DFT results

At the PW91 level, an oxygen atom occupying a nitrogen lattice site (ON) (site 3 of 3) in ordered Hf$_{0.4}$Zr$_{0.6}$N (space group R$\bar{3}$m, No. 166) (x_O = 6.67%) shows an electronic DOS in a window of about ±0.4 eV centered on the Fermi energy of 0.320 states/eV per atom. According to PW91, a 2D sheet of HfZrTaSe$_6$ has an electronic DOS in a window of about ±0.4 eV centered on the Fermi energy of 0.327 states/eV per atom. At the r2SCAN+D3(BJ) level, HfSiTe (space group P4/nmm) shows an electronic DOS in a window of about ±0.4 eV centered on the Fermi energy of 0.206 states/eV per atom. At the PBE level, Fe substituting for Re in BaReO3 (space group R-3m) (under +1.5% of biaxial strain in the (111) plane (on the ordered crystal's own axes), 25% Fe) (remark: doubtful) shows an electronic DOS in a window of about ±0.4 eV centered on the Fermi energy of 0.617 states/eV per atom. At the SCAN level, CrGe2SeS2 (space group Immm) shows an electronic DOS in a window of about ±0.4 eV centered on the Fermi energy of 0.252 states/eV per atom, a spin polarization ratio near the Fermi energy of 97.89 % and a maximum local spin moment of 3.786 μ_B. At the PBE level, PtAgPb (space group Imma, No. 74) shows an electronic DOS in a window of about ±0.4 eV centered on the Fermi energy of 0.555 states/eV per atom. At the LDA level, a neutral oxygen interstitial defect (O$_{i}$) in KFeF$_3$ (space group I4/mcm, No. 140) (supercell size: 30 atoms) shows an electronic DOS in a window of about ±0.4 eV centered on the Fermi energy of 0.559 states/eV per atom, a spin polarization ratio near the Fermi energy of -98.33 %, a net magnetic moment of the simulation cell (spin only) of 26 μ_B and a maximum local spin moment of 3.889 μ_B. According to PBE, a neutral Fe vacancy in LaFe4Sb12 (space group Im-3) (34-atom cell) has an electronic DOS in a window of about ±0.4 eV centered on the Fermi energy of 0.412 states/eV per atom. According to r2SCAN+SOC, a neutral Ta interstitial in TaNbP2 (space group Cm) (36-atom cell) has an electronic DOS in a window of about ±0.4 eV centered on the Fermi energy of 0.313 states/eV per atom. According to rSCAN, CoNiCu (space group P3m1) has an electronic DOS in a window of about ±0.4 eV centered on the Fermi energy of 0.896 states/eV per atom, a spin polarization ratio near the Fermi energy of -67.16 % and a maximum local spin moment of 1.983 μ_B. At the r²SCAN level, In substituting for Sn (3-fold site) in Sn2Si3C2Ge3 (space group Cm) (1 in 6) shows an electronic DOS in a window of about ±0.4 eV centered on the Fermi energy of 0.117 states/eV per atom. At the PBEsol level, a neutral niobium vacancy (VNb) in Ta$_2$NbC$_3$ (space group P$\bar{3}$m1, No. 164) (supercell size: 24 atoms) shows an electronic DOS in a window of about ±0.4 eV centered on the Fermi energy of 0.281 states/eV per atom. According to LDA, a neutral carbon interstitial defect (C$_{i}$) in rutile-type RuO$_2$ (supercell size: 24 atoms) has an electronic DOS in a window of about ±0.4 eV centered on the Fermi energy of 0.494 states/eV per atom. At the WC level, a neutral Si vacancy in SiAl2 (space group P-3m1) (27-atom cell) shows an electronic DOS in a window of about ±0.4 eV centered on the Fermi energy of 0.416 states/eV per atom. At the PBEsol level, a neutral boron interstitial defect (B$_{i}$) in ZrSi$_2$ (space group Cmcm, No. 63) (supercell size: 30 atoms) shows an electronic DOS in a window of about ±0.4 eV centered on the Fermi energy of 0.366 states/eV per atom. According to r²SCAN, PdNiSi (space group P31m, No. 157) has an electronic DOS in a window of about ±0.4 eV centered on the Fermi energy of 0.240 states/eV per atom.